With optB88-vdW//rev-vdW-DF2, we obtain for ligand loss from Al(N(CH3)2)2Cl* to give Al(N(CH3)2)Cl* and N(CH3)2* on aluminum/rhodium-terminated RhAl(110) (remark: the same calculation in rev-vdW-DF2 missed its lab check) an activation barrier from the adsorbed reactant of 0.73 eV and an energy of the transition state relative to the gas-phase reactant of -2.17 eV. Calculations on randomly distributed substitutional Al on Ir sites in cubic Ir (Fm-3m) (2.9 defects per 100 lattice sites, static lattice, directionally averaged) with r2SCAN + Kubo-Greenwood on PBEsol geometries (remark: not checked against measurements; spin-orbit coupling, which is left out, would probably raise it) yield a residual resistivity of 10.9 μΩ cm and a residual resistivity per defect concentration of 3.8 μΩ cm per % of sites. Calculations on a free-standing (-101) film of 10 cation layers cut from monoclinic (P21/c) ZrO2 (bare) with r2SCAN+rVV10 (remark: not checked against measurements) yield a surface stress along the cell's 5.23 Å edge (positive if tensile) of -3.62 N/m, a surface stress perpendicular to the cell's 5.23 Å edge (positive if tensile) of 1.74 N/m and a magnitude of the shear surface stress along the cell's 5.23 Å edge of 0.03 N/m. Calculations on a Se-on-C substitution (Se_C) in 4H-SiC (substitution at the 2b Wyckoff site, 4-fold coordinated by silicon, mean distance 1.88 Å, chemical potentials set to those of the pure elements) with rev-vdW-DF2 with HSE06 band edges (remark: not converged with the cell's size; not checked against measurements) yield a formation energy with Fermi level in mid gap of 3.65 eV and a most stable charge with Fermi level in mid gap of 2 e. Calculations on the gas-phase reaction B(vinyl)3 → BH(vinyl)2 + C2H2 with PBE0-D3(BJ) yield a magnitude of the transition state's imaginary frequency of 89 cm-1, a C-H distance in the transition state (breaking bond) of 2.429 Å, a B-C distance in the transition state (breaking bond) of 2.377 Å and a B-H distance in the transition state (forming bond) of 1.205 Å. With transition-state theory on r2SCAN+rVV10, we obtain for the reaction [C4H10O3P]H* + Hf(NMe2)4 → [C4H10O3P]Hf(NMe2)3* + HNMe2 (Hf(NMe2)4 = tetrakis(dimethylamido)hafnium) at a full inhibitor layer of butylphosphonic acid (bound by BuPO3H2 → PC4H10O3* + H*; 3.8 per nm²) on pristine C54-TiSi2(001) (1.57 nm² supercell, gas pressure 10 Pa) (remark: not checked against measurements; from a constrained structure, not a true saddle; other bonds change too; the slab has a lower form; the top may be a constrained point on the way into the layer; with estimated vibrations) a Arrhenius activation energy of the reaction from the adsorbed state (250 °C) of 0.40 eV, a log10 of the prefactor of the reaction from the adsorbed state in s⁻¹ (250 °C) of 8.5, a log10 of the rate constant of the reaction from the adsorbed state in s⁻¹ (250 °C) of 4.7, a log10 of the reverse rate constant in s⁻¹ (250 °C) of 4.3 and a log10 of the reaction probability per collision (250 °C) of -7.3. Calculations on Ba-substituted perovskite SrTiO3 (3 Ba on Sr sites per 4 formula units) (lowest arrangement found, (001) film at -2% biaxial strain, space group P4mm, pseudocubic axes a ≤ b) with DFT-LDA (remark: not checked against measurements; for one orientation of the dopants) yield a lattice constant a of 3.846 Å, a lattice constant b of 3.846 Å, a lattice constant c of 4.026 Å, a volume per formula unit of 59.55 Å³ and a mean bond angle at the anions that join octahedra of 174.1 degrees. With RPBE//rev-vdW-DF2, we obtain for MoO(NH)(OH)Cl2 adsorbed on the Mo/N-terminated (001) surface of β-Mo2N (remark: the same calculation in rev-vdW-DF2 missed its lab check) a formation energy (against Mo(s), HCl(g), NH3(g), H2O(g) and H2(g)) of -3.86 eV. Calculations on a Mn-on-Si substitution (Mn_Si) in orthorhombic Si2ON2 (Cmc2_1) with HSE (remark: this method missed its lab check on levels) yield an emission width at 300 K (hole capture at charge -2) of 0.76 eV. With rev-vdW-DF2, we obtain for an ordered monolayer of the amine C6H7N (R-NH2 → RNH2*, R = phenyl) on bare (101) surface of anatase TiO2 (Γ = 5.17 molecules nm⁻², 2/cell) (remark: not checked against measurements) a reaction energy per molecule (from the uncoated surface and the gas, negative if favourable) of -1.00 eV and a reaction energy per area (from the uncoated surface and the gas, negative if favourable) of -5.2 eV/nm². Calculations on a C atom (bonded to 3 H and Ga; one of 3 alike) of intact adsorbed GaMe3 on a-Al2O3 (7.2 OH/nm²) (adsorbed at an areal density of 0.90/nm²) with r2SCAN on r2SCAN+rVV10 geometries (remark: one small patch, and a learned potential made the glass; the surface is metastable, as it has a lower form; a bond of the surface opens) yield a Bader charge of C (ground state) of -0.41 e, a Bader charge of C (with the core hole, counting its charge) of -1.21 e, an adsorbate's gain of Bader electrons with the core hole (which overstates the charge transfer) of 0.09 and a range of the initial-state C 1s shifts over the like atoms (highest less lowest) of 0.29 eV. With LDA on r2SCAN+rVV10 geometries, we obtain for Sc in place of Al paired with a vacancy of N at the 180° domain wall on (10-10) in wurtzite AlN (the zigzag inversion boundary IDB*, charge +1, defect at (0.333, 0.667, 0) and (0.333, 0.667, -0.5) of the non-polar parent's cell, one defect per 93 Å² of wall, wall moving held flat) (remark: not checked against measurements; uncorrected for its images' field, which can attract the wall) a barrier for the wall to step through the defect (easier direction) of 2.874 eV, a barrier for the wall to step through the defect (harder direction) of 3.194 eV, a highest overall climb for the wall to pass the defect (easier direction) of 3.281 eV and a highest overall climb for the wall to pass the defect (harder direction) of 3.465 eV. With transition-state theory on HSE06-D3(BJ)//r2SCAN+rVV10 with a CCSD(T) cluster correction, we obtain for the etch step (*O)2Si(OH)2 + H2O(g) → (*O)Si(OH)3 + *OH (H2O breaking the Si-O back bond; once the site has reacted with 1 H2O) on a-SiO2 (4.1 OH/nm²) (at the Si atom initially coordinated to four O atoms at 1.62, 1.63, 1.63 and 1.64 Å, breaking the 1.63 Å bond, 1.45 nm² supercell) (remark: r2SCAN+rVV10 missed its lab check on barriers; a higher saddle may lie on the way; one patch of a glass that a learned potential made; one site of one small amorphous model; the surface is metastable, as it has a lower form) a log10 of the rate of crossing the barrier in s⁻¹ (from the gas at 1 Torr, per free site, 250 °C) of -10.1, a log10 of the rate of crossing the barrier in s⁻¹ (from the gas at 1 Torr, per free site, 600 °C) of -5.3, a log10 of the rate constant of crossing the barrier in s⁻¹ (from the adsorbed state, 25 °C) of -19.1, a log10 of the rate constant of crossing the barrier in s⁻¹ (from the adsorbed state, 250 °C) of -5.6 and a log10 of the rate constant of crossing the barrier in s⁻¹ (from the adsorbed state, 600 °C) of 1.6. Calculations on a polar o-phase (Pca21) Hf0.5Zr0.5O2 (111) film with 5 layers of metal ions and vacuum on both sides (1×2 slab, polar along c, layer-by-layer Hf/Zr ordering, each 91 Å² cell carrying 1 added F⁻ on its positive face and 1 F in place of O on its negative face) with r2SCAN+rVV10 (remark: not checked against measurements) yield an effective coordination number in cation layer 1 (counted from the polarization's positive face) of 5.7, an effective coordination number in cation layer 2 (counted from the polarization's positive face) of 6.7, an effective coordination number in cation layer 3 (counted from the polarization's positive face) of 6.8, an effective coordination number in cation layer 4 (counted from the polarization's positive face) of 6.7 and an effective coordination number in cation layer 5 (counted from the polarization's positive face) of 5.8. With r2SCAN molecular dynamics, we obtain for one impact of a neutral 8 eV He atom on clean (100)-oriented tungsten surface (normally incident, aimed 1.18 Å from a top-layer W atom and 1.37 Å from one 1.5 Å deep, substrate temperature 0 K, depths relative to the highest substrate atom, negative above it) (remark: one trajectory, not a mean) a depth of the projectile (at 0.7 fs) of -3.27 Å, a depth of the projectile (at 4 fs) of -2.62 Å, a depth of the projectile (at 7.3 fs) of -1.97 Å, a depth of the projectile (at 10.8 fs) of -1.32 Å, a depth of the projectile (at 14.6 fs) of -0.69 Å and a depth of the projectile (at 19.1 fs) of -0.24 Å. With r²SCAN, we obtain for the recoil ejection of SiF3 from the surface of Si(111) with an on-top H monolayer (one per top Si) plus an additional 3.5 HF per nm² (T = 0 K, supercell area 1.15 nm², outward normal recoil of the whole SiF3 species, with its Si atom 0.93 Å deeper than the topmost atom and 1 Si–Si bond to the surface) a length of its Si-Si bond to the surface (before the kick) of 2.32 Å, a mean Si-F bond length within the group (before the kick) of 1.59 Å and a total Bader charge of the group (before the kick) of -0.42 e. Calculations on an In atom (bonded to 5 O; 3.68 Å from the defect) at interstitial H (charge +1; as a hydroxyl; nearest metals Zn at 2.5 Å, Zn at 2.5 Å, In at 2.6 Å, In at 2.8 Å and In at 3.1 Å) in amorphous InGaZnO4 with LAK on r2SCAN geometries (remark: such values missed their lab check, which had only other elements; a learned potential made the glass; includes a lasting rearrangement of the glass; the sign means little, as η is near 1) yield a quadrupole coupling C_Q of ¹¹⁵In of 216 MHz. Calculations on the gas-phase reaction cod → cyclo[CH2CH2CHCHCH2CHCHCH] + H (cod: 1,5-cyclooctadiene) with a collision-limit estimate on PBE0-D3(BJ) with Lindemann falloff (remark: not checked against measurements) yield a log10 of an upper bound on the rate constant in s⁻¹ (300 °C, in 100 Pa of N2) of -13.3. Calculations on the SiBr2(CH3)2* fragmentation step giving SiBr2CH3* + CH3* on an Mo(110) slab with harmonic transition-state theory on optB88-vdW//rev-vdW-DF2 (remark: the same calculation in rev-vdW-DF2 missed its lab check on barriers; the path may rise further; only an estimate, as no saddle converged; further bonds break past the saddle) yield a log10 of the forward rate constant in s⁻¹ (200 °C) of 10.8, a log10 of the forward rate constant in s⁻¹ (300 °C) of 11.1, a log10 of the forward rate constant in s⁻¹ (400 °C) of 11.3, a log10 of the backward rate constant in s⁻¹ (300 °C, per site at unit coverages) of 9.5 and a log10 of the reaction probability per collision from the gas (300 °C) of 0.0. Calculations on C/O co-substituted wurtzite-type AlN with anion fractions x_C = 2.08% and x_O = 2.08% (Al48CN46O periodic cell, no epitaxial constraint, relaxed lattice) with r²SCAN (remark: the same calculation in r2SCAN+rVV10 missed its lab check) yield an optical permittivity perpendicular to c of 4.19 and an optical permittivity along c of 4.39. With rev-vdW-DF2, we obtain for Pd-doped Ru(0001) (one substitutional dopant, site 2.1 Å below the surface) a height of Pd above the clean surface's top atoms of -2.07 Å, a displacement of Pd from the lattice site of 0.02 Å, a distance from Pd to the nearest Ru of 2.64 Å, a Bader charge of Pd of -0.23 e and a largest displacement of a host atom of 0.05 Å. With vdW-DF2, we obtain for HfCl4 on clean NiAl(110) (molecular adsorption, coverage 1.08 nm⁻²) (remark: the same calculation in r2SCAN+rVV10 missed its lab check) an adsorption energy (negative if bound) of -0.61 eV. Calculations on the isolated neutral Cl–Zr diatomic system (lowest electronic state found, relative to the separated-atom limit) with scalar-relativistic ωB97M-V (remark: not checked against measurements) yield an interaction energy (1.2 Å apart) of 52.60 eV, an interaction energy (1.3 Å apart) of 33.98 eV, an interaction energy (1.4 Å apart) of 21.02 eV, an interaction energy (1.5 Å apart) of 12.22 eV, an interaction energy (1.6 Å apart) of 6.171 eV and an interaction energy (1.8 Å apart) of -0.762 eV. With B2GP-PLYP-D3(BJ)//ωB97X-D3(BJ), we obtain for the gas-phase dissociative electron attachment e⁻ + C6H5Br → Ph + Br⁻ (parent molecule: bromobenzene) (remark: not checked against measurements) a thermochemical threshold energy at 0 K of 0.26 eV.